Calculated properties

Task: estimate the r2SCAN+rVV10 result for a niobium adatom on tungsten (110) (remark: this method missed its lab check on metal adatoms).
Answer: adsorption energy relative to the free atom (negative = bound) -6.407 eV

Task: estimate the r2SCAN+rVV10 result for a single W adatom on Cu(111) with 0.25 ML Pt substituted into the top layer (remark: this method missed its lab check on metal adatoms; the adatom is metastable, as it's lower once it enters or rearranges the surface; the added element's arrangement is assumed).
Answer: adsorption energy relative to the free atom (negative = bound) -3.464 eV

Q: What does r2SCAN+rVV10 give for a palladium adatom on gold (100) (remark: this method missed its lab check on metal adatoms)?
A: The adsorption energy relative to the free atom (negative = bound) is -3.825 eV.

Q: What does PBEsol give for F single adatom on wurtzite-structure ZnO (10$\bar{1}$0), no adsorbates (remark: not checked against measurements)?
A: The adsorption energy relative to the free atom (negative = bound) is -3.081 eV.

Task: estimate the RPBE result for a nickel adatom on silver (110) (remark: the same calculation in r2SCAN+rVV10 missed its lab check on metal adatoms; the adatom is metastable, as it's lower once it enters or rearranges the surface).
Answer: adsorption energy relative to the free atom (negative = bound) -2.676 eV

Q: What does rev-vdW-DF2 give for a single Pt adatom on monolayer WS$_2$ (remark: the same calculation in r2SCAN+rVV10 missed its lab check on metal adatoms)?
A: The adsorption energy relative to the free atom (negative = bound) is -2.791 eV.

Q: What does PBEsol give for a single Co adatom on Rh(111) with a quarter monolayer of C (remark: the same calculation in r2SCAN+rVV10 missed its lab check on metal adatoms; the added element's arrangement is assumed)?
A: The adsorption energy relative to the free atom (negative = bound) is -6.889 eV.

Q: What does PBEsol give for a single Co adatom on Pt(111) under 3% of biaxial tension (remark: the same calculation in r2SCAN+rVV10 missed its lab check on metal adatoms)?
A: The adsorption energy relative to the free atom (negative = bound) is -4.826 eV.